First-principles data

When SiH2I2/TiN(100), clean surface (adsorbed as the whole molecule, 0.86 per square nanometre) is calculated with rev-vdW-DF2 (remark: partly dissociated, with a bond stretched by over 18%), the shortest I-Ti bond length between adsorbate and surface is 2.85 Å.

We ran rev-vdW-DF2 on SiI3N(CH3)2 adsorbed on Si-terminated TiSi(210) (axes b < c < a) and found that its minimum adsorbate–surface I–Ti distance is 2.91 Å, its longest C–N bond in the adsorbed species is 1.47 Å, its N-Si bond length of the adsorbed species is 1.71 Å and its longest Si–I bond in the adsorbed species is 2.56 Å.

We ran r2SCAN+rVV10 on clean anatase TiO2(101) with adsorbed HfI4 (adsorbed as the whole molecule, 0.86 per square nanometre) and found that its shortest I-Ti bond length between adsorbate and surface is 2.82 Å, its shortest Hf-O bond length between adsorbate and surface is 2.07 Å and its maximum change in Hf–I bond length upon adsorption is 0.283 Å.

We ran rev-vdW-DF2 on SiI2(ads) on Ti5Si3(0001) with Si/Ti termination (remark: the program warned about an electronic state; some starts fell apart, so it may be short-lived) and found that its minimum adsorbate–surface I–Ti distance is 2.85 Å, its minimum adsorbate–surface Si–Ti distance is 2.42 Å and its I-Si bond length of the adsorbed species is 2.63 Å.